Simulation summary

compound, space group, theory, result
MgSc2S4, "Fd-3m, No. 227", GGA-PBE, magnetic moment 0.00 μB per atom
NiTi2S4, Pm, r²SCAN, formation energy per atom -1.21 eV/atom
NaGaS2, Pna21, GGA-PBE, formation energy per atom -0.96 eV/atom
Fr2RbCdF5, "P4/mmm, No. 123", HSE06, calculated VBM–CBM gap 5.84 eV
Rb7I5, "R3m, No. 160", HSE06, calculated VBM–CBM gap 0.41 eV
9R hexagonal perovskite CsCoF3, -, r2SCAN+U, current spin polarization along the optimal direction 0.0 %; largest altermagnetic splitting between spin-up and spin-down bands 0.00 eV; avg. altermagnetic splitting ΔE_avg 0.000 eV
TlAuCl4, C2/c, HSE06, calculated minimum vertical gap between the valence and conduction bands 2.46 eV
CoNiSi, "Pnma, No. 62", r²SCAN, shear modulus G 92 GPa; E 240 GPa